[HSEsol] orthorhombic Y2Rh2Cu (Immm): softest optical mode frequency at q = 0 (negative if unstable) = 103.9 cm-1
[r2SCAN+SOC] tetragonal Sr4LaZn (P4/mmm): atomic volume = 43.3 Å3/atom
[PBEsol+DMFT] orthorhombic Ta2NbB4 (Immm): maximum long-time d-shell magnetic moment in the paramagnetic phase = 0.070 μ_B, largest instantaneous d-shell magnetic moment = 1.669 μ_B, quasiparticle mass renormalisation = 1.022
[PET-MAD-S 1.6 (machine-learned potential)] hexagonal Sc2SbSe (P-6m2): G_Hill = 46.63 GPa, polycrystalline Young's modulus (Hill) = 116.0 GPa, elastic stiffness coefficient c11 = 118.2 GPa, elastic stiffness coefficient c12 = 38.41 GPa, elastic stiffness coefficient c13 = 58.19 GPa, elastic stiffness coefficient c33 = 143.0 GPa
[DFT-PBEsol] tetragonal ScZrV2Bi2 (I4mm): elastic stiffness coefficient c33 = 188.6 GPa, elastic stiffness coefficient c44 = 25.59 GPa, isotropic Poisson ratio (VRH) = 0.337, polycrystalline longitudinal elastic wave velocity v_l = 4.155 km/s, speed of sound (shear waves, polycrystal) = 2.062 km/s, θ_D from the mean sound velocity = 253.0 K
[DFT (r2SCAN)] tetragonal Sc4Ru (I4/m) (remark: without LO-TO splitting): highest phonon wavenumber at q = 0 (without LO–TO splitting) = 264 cm-1
[DFT-PBEsol] monoclinic CaP4 (P21/c): calculated minimum direct band gap = 0.820 eV
[PET-MAD-S 1.6 (machine-learned potential)] monoclinic Zr3Ti6CN2 (C2/m) (remark: without LO-TO splitting): highest phonon wavenumber at q = 0 (without LO–TO splitting) = 639 cm-1
[DFT-PBEsol] tetragonal SrGaN (P4/nmm), -3% [100] uniaxial strain (remark: without LO-TO splitting): highest phonon wavenumber at q = 0 (without LO–TO splitting) = 676 cm-1
[DFT (r2SCAN)] rhombohedral Nb5W3 (R32): density of electronic states g(E) within roughly 0.4 eV on either side of the Fermi level = 0.994 states/eV per atom, largest normal-mode wavenumber at the simulation cell's Brillouin-zone center = 239.3 cm-1
[rev-vdW-DF2] orthorhombic Mo2RhCo (Pmmm): calculated electronic band gap = 0.00 eV
[DFT-PBEsol] monoclinic GaTaSe4 (P2/c): softest optical mode frequency at q = 0 (negative if unstable) = -38.31 cm-1
[PET-OMAD-S (machine-learned potential)] AgIrS2 (P-3m1): elastic stiffness coefficient c11 = 176.3 GPa, elastic stiffness coefficient c12 = 91.40 GPa, elastic stiffness coefficient c13 = 78.61 GPa, elastic stiffness coefficient c33 = 138.6 GPa, elastic stiffness coefficient c44 = -0.55 GPa
[DFT-PBEsol] YZrSb2 (R-3m): E_form = -0.92 eV/atom
[DFT-PBEsol] Nb2V2CN3 (P2/m): θ_D from the mean sound velocity = 790.1 K
[r2SCAN+rVV10] orthorhombic SnO (Pca21), pressure: 4 GPa (remark: doubtful: the cell's symmetry or starting geometry may have kept it from a lower structure): lattice parameter a = 5.294 Å, b = 5.544 Å, lattice constant c = 4.369 Å, theoretical density = 6.978 g/cm^3, average nearest-neighbor distance = 2.120 Å, shortest center-to-vertex distance in the Sn coordination polyhedron = 2.120 Å [measured: SnO (tetragonal, P4/nmm) at ambient pressure: density 6.446 g/cm³]
[DFT-PBEsol] chalcopyrite-type ZnSiP2, -2% [110] uniaxial strain: softest optical mode frequency at q = 0 (negative if unstable) = 99.20 cm-1
[SCAN] MoNi2 (Cmcm): density of electronic states g(E) within roughly 0.2 eV on either side of the Fermi level = 0.516 states/eV per atom
[DFT-PBEsol] triclinic Mg2Au4SeS7 (P1): G_Hill = 28.06 GPa, polycrystalline Young's modulus (Hill) = 74.08 GPa, largest normal-mode wavenumber at the simulation cell's Brillouin-zone center = 370.6 cm-1, enthalpy of mixing ΔH_mix from the I41/a end members MgAu2Se4 and MgAu2S4 = 2.363 meV atom⁻¹, isotropic Poisson ratio (VRH) = 0.320, polycrystalline longitudinal elastic wave velocity v_l = 3.877 km/s
[DFT-PBEsol] monoclinic LaYTl2Te2S2 (P2/m): speed of sound (shear waves, polycrystal) = 1.829 km/s, θ_D from the mean sound velocity = 191.9 K
[MACE-MPA-0 (machine-learned potential)] Ba2AuAl2 (R-3m): E_form = -0.37 eV/atom
[M06-SX] rhombohedral Ba2MgCu (R3m): calculated electronic band gap = 0.00 eV
[DFT (r2SCAN)] trigonal RbPbTlBr6 (P312), under biaxial strain of +1.5% in the (11-20) plane (remark: without LO-TO splitting): highest phonon wavenumber at q = 0 (without LO–TO splitting) = 146 cm-1
[r2SCAN+D3(BJ)-ATM] orthorhombic PdF4 (Fdd2) (remark: without LO-TO splitting): highest phonon wavenumber at q = 0 (without LO–TO splitting) = 669 cm-1